{"formula": "monoclinic SSeW", "sg": "Pm", "case": "-1.2% biaxial strain parallel to (001)", "xc": "PBE+D3(BJ)", "energy relative to the unstrained structure [meV atom⁻¹]": 4.552, "avg. in-plane stress (+ = tension) [GPa]": -3.328}
{"formula": "trigonal LuO3Sc", "sg": "P3m1", "case": "under biaxial strain of +2.4% in the (0001) plane, other dimensions fixed", "xc": "DFT-PBE", "energy relative to the unstrained structure [meV atom⁻¹]": 16.61, "avg. in-plane stress (+ = tension) [GPa]": 8.521}
{"formula": "rhombohedral AsIn2N", "sg": "R3m", "case": "+1% [0001] uniaxial strain", "xc": "MACE-MPA-0 (machine-learned potential)", "cell volume per atom [Å^3/atom]": 22.4}
{"formula": "ordered Hf0.4Zr0.6S2", "case": "two-dimensional crystal, biaxial strain ε∥ = -1.2%", "xc": "DFT-r2SCAN", "valence band maximum below the vacuum level [eV]": 6.69}
{"formula": "Zr4S5Se3", "case": "sheet, +0.8% biaxial strain in its plane", "xc": "HSE06@PBE", "calculated Eg [eV]": 1.68}
{"formula": "monoclinic ordered Sn0.875Ge0.125O", "sg": "Cm", "xc": "DFT (LDA)", "formation energy from the elements [eV per atom]": -1.23}
{"formula": "HfS3SeSn", "case": "two-dimensional crystal", "xc": "LDA (VWN)", "remark": "doubtful: the gap is so narrow that the bands may be crossed or inverted", "calculated Eg [eV]": 0.10}
{"formula": "Zr2SSe3", "sg": "P3m1", "xc": "GFN1-xTB (tight binding)", "remark": "doubtful: it relaxed to a cell whose proportions differ from the given one's by over 8%", "lowest zone-center optical phonon frequency (negative if imaginary) [cm^-1]": 18.61}